Simulation summary

According to r²SCAN+U, cesium strontium plutonium oxide (Cs$_3$SrPu$_2$O$_9$) (space group Cm, monoclinic) has a number of electrons in occupied 5p states per Cs atom of 5.9, a band center ε_5p − E$_{VBM}$ of occupied Cs states of -6.86 eV, a number of electrons in occupied 6d states per Pu atom of 1.7, a band center ε_6d − E$_{VBM}$ of occupied Pu states of -3.63 eV, a number of electrons in occupied 5f states per Pu atom of 4.7 and a band center ε_5f − E$_{VBM}$ of occupied Pu states of -2.34 eV.

According to r²SCAN+U, manganese scandium neptunium oxide (MnSc$_2$NpO$_8$) (space group Cmmm, orthorhombic) has a volume per atom of 11.8 A^3/atom.

According to r2SCAN, Mg5AgIn4 (space group P4/mmm) has an imaginary part of the interband dielectric function at 0.5 eV of 90, an imaginary part of the interband dielectric function at 0.75 eV of 42, an imaginary part of the interband dielectric function at 1 eV of 42, an imaginary part of the interband dielectric function at 1.25 eV of 45, an imaginary part of the interband dielectric function at 1.5 eV of 26 and an imaginary part of the interband dielectric function at 2 eV of 14.

At the r2SCAN level, CaYGa2Al2 (space group P-3m1) shows a perceptual lightness L* of 74, an a* coordinate in CIELAB color space of -1, a color parameter b* of 10 and a CIELAB chroma C* of 10.

According to r2SCAN, LaCuGeN (space group P4/nmm) has a reflectivity at 450 nm of 28 %, a reflectivity at 550 nm of 28 %, a reflectivity at 633 nm of 42 % and a reflectivity at 650 nm of 44 %.

At the r2SCAN level, Sc$_5$HfAl$_6$ intermetallic (space group Immm, orthorhombic) shows a ρλ along the worst axis of 26.9 ×10⁻¹⁶ Ω m².

According to r²SCAN+rVV10, La$_6$OP$_3$S$_2$ (space group C2/m, monoclinic) has a density of states at the Fermi energy of 0.35 per eV per atom.

According to r2SCAN, Mg$_5$Sn$_4$Bi intermetallic (space group P4/mmm, tetragonal) has a number of electrons in occupied 6p states per Bi atom of 3.9 and an occupied Bi 6p band centre relative to E$_F$ of -3.25 eV.